DFT results

r2SCAN gives Au$_{3}$Ga$_{2}$Al [Pmmn] a quadrupole coupling size (Al) of 10.8 MHz and a highest NQR line (Al) of 3.23 MHz. r2SCAN predicts that Y$_{2}$Ag$_{3}$Zn [Pmm2] has a states at the Fermi level of 0.66 per eV per atom. r2SCAN predicts that ordered YTe$_{0.2}$S$_{0.8}$ [C2/m] has a colour CIELAB (L*) of 79, a colour CIELAB (a*) of 1, a colour CIELAB (b*) of 36 and a colour CIELAB (C*) of 36. r2SCAN gives CsKNi(CN)$_{4}$ [C2/c] an electrons per atom (filled shells, C 2p) of 2.6, a band centre from the valence band top (filled shells, C 2p) of -3.68 eV, an electrons per atom (filled shells, N 2p) of 3.6 and a band centre from the valence band top (filled shells, N 2p) of -3.01 eV. r2SCAN predicts that HfPt$_{5}$Al [P4/mmm] has a states at Fermi level with spin-orbit coupling of 0.33 per eV per atom and a cohesive energy with spin-orbit coupling of 6.04 eV/atom. r2SCAN predicts that CaRu$_{2}$Al$_{9}$ [P6/mmm] has a colour CIELAB (L*) of 80, a colour CIELAB (a*) of -3, a colour CIELAB (b*) of 0.00 and a colour CIELAB (C*) of 3. r²SCAN+rVV10 shifted to the HSE06 gap gives KPSeS2 [Immm] a refractive index at long wavelengths of 2.23, an electronic permittivity of 4.95, a refractive index at 589 nm of 2.41, a birefringence at long wavelengths of 0.183, a birefringence at 589 nm of 0.211 and an onset of direct absorption at 1 per μm of 2.42 eV. r2SCAN gives LaYAu$_{3}$ [Cmcm] a resistivity times mean free path along worst axis of 25.6 ×10⁻¹⁶ Ω m². r²SCAN+rVV10 predicts that KMgZnCl5 [C2/c, No. 15] has an energy above hull of 9 meV/atom, a cohesive energy of 3.33 eV/atom and a density of 2.55 g/cm³. HSE06 predicts that Na$_{4}$IrO$_{4}$ [I4/m] has a calculated least direct gap of 2.42 eV. r2SCAN gives Y$_{2}$CoNiZn [Imm2] an elastic constant (C11) of 130 GPa, an elastic constant (C12) of 62.9 GPa, an elastic constant (C13) of 70.6 GPa, an elastic constant (C22) of 140 GPa, an elastic constant (C23) of 61.4 GPa and an elastic constant (C33) of 129 GPa. r2SCAN predicts that Ti$_{3}$GaC [Pmmm] has an energy of formation of -0.65 eV per atom. r2SCAN gives Sr2ErCu2GaO7 [#46] an elastic constant (C44) of 70.8 GPa, an elastic constant (C55) of 49.5 GPa and an elastic constant (C66) of 51.8 GPa. r²SCAN+rVV10 predicts that CuC$_{10}$N$_{2}$H$_{6}$Br$_{6}$ [P$\bar{1}$] has an effective density of valence states at 300 K of 7.6e+20 per cm³, a distance to the next valence band of its spin of 0.50 eV and a distance to the valence top of the other spin of 0.52 eV. r2SCAN predicts that Sc$_{11}$Co$_{4}$In$_{9}$ [Cmmm] has a nearest neighbours (Sc–Co) of 2.58 Å, a nearest neighbours (Co–In) of 2.85 Å and a nearest neighbours (Sc–In) of 2.96 Å. r2SCAN predicts that ordered SnAs$_{0.2}$P$_{0.8}$ [Immm] has a nearest neighbours (Sn–P) of 2.76 Å and a nearest neighbours (Sn–As) of 2.79 Å.